Simulation summary

According to PBEsol, CsRbHgTe (space group #216) has a K_0 of 15 GPa.
At the PBEsol level, Be₂PN₃ (space group #36) (+1.5% strain along the [001] axis, no transverse cell relaxation) shows a total (electronic + ionic) dielectric constant of 9.1.
At the r2SCAN+D3(BJ) level, lutetium orthotantalate (space group #88) shows a hole effective mass (harmonic mean over directions) of 2.032 m₀.
According to HSE06, ordered LiBa₀.₅Ca₀.₅Sb₀.₅As₀.₅ (space group #12) has a mean atomic volume of 25.7 A^3/atom.
According to HSE06, Pb₃Zn₂SeTe₄ (space group #160) has a formation energy of -0.40 eV atom⁻¹.
At the AM05 level, CrMn₂Ga (space group #225) (remark: doubtful) shows a mean atomic volume of 11.3 A^3/atom.
According to r2SCAN+rVV10, Ba₅Sb₃P (space group #36) has a mean atomic volume of 38.8 A^3/atom.
At the PBEsol level, Mg₂Cu₂Al (space group #71) shows a formation energy of -0.15 eV atom⁻¹.
At the r2SCAN level, Cs₂SrI₃Cl (space group #71) shows a formation energy of -2.14 eV atom⁻¹.
At the AM05 level, RhCo₅ (space group #123) shows a magnetic moment per atom of 1.50 μB/atom.
At the PBEsol level, ordered Nb₀.₅Ta₀.₅Al (space group #65) shows a mean density of states in a window of roughly ±0.2 eV centred on E_F of 0.447 states/eV per atom.
According to HSE06, SrLa2S2H4 (space group I4/mmm) (on the lattice of SrAc2S2H4) has a calculated bandgap energy of 2.19 eV.